Q: What does HSE06 give for strontium substituting for silver in GaAgSiS4 (space group I-4, No. 82) (remark: further charges may be stable)?
A: The (+1/-1) thermodynamic transition level above the valence band edge is 2.98 eV, the (+1/-1) thermodynamic transition level below the conduction band edge is 0.58 eV, the (-1/-3) thermodynamic transition level above the valence band edge is 3.28 eV and the (-1/-3) thermodynamic transition level below the conduction band edge is 0.28 eV.

Task: estimate the r2SCAN with HSE06 band edges result for indium substituting for zinc in zinc carbodiimide (space group I-42d, No. 122) (in equilibrium with the host's decomposition products).
Answer: defect formation energy of the +1 charge state for EF at the valence band edge -1.12 eV, defect formation energy of the 0 charge state for EF at the valence band edge 1.95 eV and defect formation energy of the -1 charge state for EF at the valence band edge 4.78 eV

Task: estimate the r2SCAN+U result for a neutral vacancy on the nitrogen sublattice in NiN3O9 (space group Ima2, No. 46) (Wyck. 4b, frac. coords. 0.25 0.0 0.0, N-rich environment).
Answer: ΔEf without atomic relaxation 7.72 eV and Δμ_tot 1 Bohr magnetons

Q: What does r2SCAN give for the (010) surface of Ca3Ir3Zn (space group Cmcm) (ending in 2 Ca over Ir)?
A: The work function is 2.31 eV.

Task: estimate the r2SCAN with HSE06 band edges result for carbon substituting for phosphorus in SnCd2GeP4 (space group I-4, No. 82) (defect formation energy minimized over growth conditions).
Answer: midgap formation energy 2.55 eV

Q: What does r2SCAN give for the Ga12NiHo4 (1 0 0) surface (space group Im-3m, No. 229) (terminated by Ga over Ho4Ga2 and, on the other side, terminated by NiGa8 over Ga)?
A: The γ_avg is 1.18 J/m^2 and the isotropic part of the mean tensile surface stress is 1.2 N/m.

Q: What does r2SCAN with HSE06 band edges give for aluminum substituting for tin in magnesium tin nitride (space group I-42d, No. 122) (remark: further charges may be stable)?
A: The no-phonon line energy for electron trapping by the defect in charge state 0 is 1.46 eV, the relaxation energy for electron capture in charge state 0 is 0.49 eV, the average phonon energy for electron capture in charge state 0 is 59 meV, the Huang–Rhys factor S (lower bound, electron capture, q = 0) is 8.3, the classical ΔEb for nonradiative electron capture at charge 0 is 0.48 eV and the peak photon energy emitted if electron capture by the 0 charge state is radiative is 0.97 eV.

Q: What does DD-RSH-CAM give for potassium substituting for barium in SnBa2 (space group Pnma, No. 62) (multiplicity 4, Wyckoff letter c, fractional position 0.02, 0.25, 0.18)?
A: The (0/-1) thermodynamic transition level above the valence band edge is 0.00 eV and the (0/-1) thermodynamic transition level below the conduction band edge is 0.24 eV.

Task: estimate the r2SCAN+rVV10 with HSE06 band edges result for a vacancy on the sulfur sublattice in InBiTeS2 (space group P21/m, No. 11) (Wyck. 2e, frac. coords 0.9 0.25 0.57, defect's lowest-energy growth limit) (remark: further charges may be stable).
Answer: midgap formation energy 0.21 eV

Task: estimate the r2SCAN result for the (100) surface of TiCuGe2 (space group P4/nmm) (ending in TiCuGe2 over TiCuGe2).
Answer: specific surface energy 1.74 J/m^2

Q: What does r2SCAN with HSE06 band edges give for Sr on Zn's site in Sr2ZnN2 (space group I4/mmm) (in the growth that favours it most)?
A: The midgap formation energy is 2.29 eV.

Q: What does r2SCAN give for the In5Y3 (1 1 1) surface (space group Cmcm, No. 63) (terminated by Y over Y and 2 In)?
A: The out-of-plane displacement of outer yttrium atoms (positive away from the slab centre) is -0.18 Å.

Q: What does r2SCAN give for the MnZnS2 (11-20) surface (space group P3m1, No. 156) (terminated by MnZnS2 over MnZnS2)?
A: The local magnetic moment of the topmost Mn atoms is 4.17 Bohr magnetons.

Task: estimate the r2SCAN with HSE06 band edges result for aluminum substituting for titanium in Ti3Ca2O8 (space group C2/m, No. 12) (on the 2a site, fractional coordinates 0, 0, 0) (remark: further charges may be stable).
Answer: number of unpaired electrons (q = 0) 1 and number of unpaired electrons (q = -1) 0.00

Task: estimate the r2SCAN+rVV10 with HSE06 band edges result for Sn2CdBeAs4 (space group I-4, No. 82).
Answer: p-type doping limit above the VBM -0.08 eV and EC − EF at the n-type dopability limit -0.16 eV

Q: What does r2SCAN give for the (010) surface of Ca2PdAuAl4 (space group Amm2) (ending in Ca2PdAuAl4 over Ca2PdAuAl4)?
A: The work function is 3.89 eV.

Task: estimate the r2SCAN with HSE06 band edges result for a vacancy on the nitrogen sublattice in Al11O15N (space group P1, No. 1) (remark: further charges may be stable).
Answer: (0/-1) thermodynamic transition level above the valence band edge 5.88 eV and (0/-1) thermodynamic transition level below the conduction band edge 0.08 eV

Q: What does r2SCAN with HSE06 band edges give for carbon substituting for oxygen in kotoite (trimagnesium diborate) (Wyckoff position 4g (0.25, 0.68, 0)) (remark: further charges may be stable)?
A: The photoluminescence linewidth at 300 K for recombination of a conduction-band electron with the defect in charge state 0 is 0.80 eV.

Task: estimate the r2SCAN result for molybdenum monophosphide (space group I41md, No. 109).
Answer: Mo–P nearest-neighbor distance 2.45 Å

Q: What does r2SCAN with HSE06 band edges give for antimony substituting for germanium in CdCu2GeTe2S2 (space group C2, No. 5)?
A: The (+1/0) thermodynamic transition level above the valence band edge is 0.58 eV, the (+1/0) thermodynamic transition level below the conduction band edge is 0.46 eV, the (0/-1) thermodynamic transition level above the valence band edge is 0.91 eV and the (0/-1) thermodynamic transition level below the conduction band edge is 0.14 eV.

Q: What does r2SCAN give for the BaBi6O20P4 (0 1 0) surface (space group P-1, No. 2) (terminated by a half-occupied layer of O over a half-occupied layer of O, P, a half-occupied layer of O and O)?
A: The occupied surface-state level above the bulk VBM is 1.00 eV and the mean of the two principal surface stresses (tension positive) is 0.6 N/m.

Task: estimate the r2SCAN with HSE06 band edges result for aluminum substituting for titanium in lead zirconate titanate 50/50 (space group P4mm, No. 99) (remark: further charges may be stable).
Answer: no-phonon line energy for electron trapping by the defect in charge state 0 3.05 eV, relaxation energy for electron capture in charge state 0 1.14 eV, average phonon energy for electron capture in charge state 0 40 meV, Huang–Rhys factor S (lower bound, electron capture, q = 0) 28.9, classical ΔEb for nonradiative electron capture at charge 0 0.79 eV and peak photon energy emitted if electron capture by the 0 charge state is radiative 1.90 eV

Task: estimate the r2SCAN result for the CsSiP2O7F (1 0 0) surface (space group P21, No. 4) (terminated by O over F, O and Si, from the bulk band edges).
Answer: EA 2.19 eV

Q: What does HSE06 give for interstitial Cd in HgCd2S3 (space group Cc) (remark: further charges may be stable)?
A: The (+2/+1) thermodynamic transition level above the valence band edge is 1.48 eV, the (+2/+1) thermodynamic transition level below the conduction band edge is 0.05 eV, the (+1/0) thermodynamic transition level above the valence band edge is 1.51 eV and the (+1/0) thermodynamic transition level below the conduction band edge is 0.01 eV.

Task: estimate the r2SCAN result for the GaZn2Rh4Zr (1 0 1) surface (space group P4/mmm, No. 123) (terminated by a half-occupied layer of Rh over Rh and ZrGa).
Answer: work function 4.24 eV

Q: What does HSE06 give for oxygen substituting for arsenic in AgBaAs (space group P63/mmc, No. 194)?
A: The (+1/0) thermodynamic transition level above the valence band edge is 0.34 eV, the (+1/0) thermodynamic transition level below the conduction band edge is 0.35 eV, the (0/-1) thermodynamic transition level above the valence band edge is 0.55 eV and the (0/-1) thermodynamic transition level below the conduction band edge is 0.14 eV.

Task: estimate the r2SCAN result for the (010) surface of ZrTiO4 (space group P2/c) (ending in 2 O over Zr, from the bulk band edges).
Answer: valence band maximum below the vacuum level 8.18 eV

Q: What does r2SCAN give for the Al4ZnO7 (1 1 0) surface (space group C2/c, No. 15) (terminated by O over Al, from the bulk band edges)?
A: The valence band maximum below the vacuum level is 7.21 eV.

Task: estimate the r2SCAN+rVV10 result for the (011) surface of CaAg2F6 (space group P-1) (ending in F over 2 F).
Answer: occupied surface-state level above the bulk VBM 0.11 eV and mean of the two principal surface stresses (tension positive) 1.0 N/m

Task: estimate the HSE06 result for the (001) surface of Zn2GeSiAs4 (space group I-4) (ending in half a plane of As over ZnGe, from the bulk band edges).
Answer: valence band maximum below the vacuum level 5.39 eV

Task: estimate the HSE06 result for Al on Nb's site in Ba2AlNbO6 (space group Fm-3m).
Answer: (-1/-2) thermodynamic transition level above the valence band edge 0.97 eV and (-1/-2) thermodynamic transition level below the conduction band edge 3.51 eV

Q: What does r2SCAN with HSE06 band edges give for interstitial P in CaAgP (space group P-62m) (in the growth that favours it most) (remark: further charges may be stable)?
A: The midgap formation energy is 2.39 eV.